| crystal | space group | system | theory | remark | log10 of the diffusion coefficient in m²/s at 100 °C | log10 of the diffusion coefficient in m²/s at 400 °C | log10 of the diffusion coefficient in m²/s at 800 °C | activation energy for diffusion from the Arrhenius slope at 400 °C [eV] | log10 D$_{0}$ (D$_{0}$ in m²/s, T = 400 °C) |
|---|---|---|---|---|---|---|---|---|---|
| Ni2Si | Pnma | H migration by the interstitial mechanism, no tunneling, in the slowest direction, along [100] | RPBE + harmonic transition-state theory on rescaled r2SCAN geometries and vibrations | not checked against measurements; reaching this path from the most stable site may cost more | -12.3 | -9.5 | -8.3 | 0.45 | -6.1 |